First-principles data

bare α-quartz SiO2(0001), closed by siloxane bridges, etch step (*O)SiF3 + H2O(g) → *OH + SiF3(OH)(g) (H2O breaking the last Si-O back bond; once the site has reacted with 3 HF), 1.44 nm² cell by transition-state theory on HSE06-D3(BJ)//r2SCAN+rVV10 with a ωB97M-V cluster correction (remark: r2SCAN+rVV10 missed its lab check on barriers) → log10 of the reaction rate per free site in s⁻¹ from the gas phase at 1 Torr and 25 °C -11.5, log10 of the reaction rate per free site in s⁻¹ from the gas phase at 1 Torr and 250 °C -5.7, log10 of the reaction rate per free site in s⁻¹ from the gas phase at 1 Torr and 600 °C -2.5, decadic logarithm of the barrier-crossing rate constant in s⁻¹ from the adsorbed state at 25 °C -9.6, decadic logarithm of the barrier-crossing rate constant in s⁻¹ from the adsorbed state at 250 °C -0.3, decadic logarithm of the barrier-crossing rate constant in s⁻¹ from the adsorbed state at 600 °C 4.6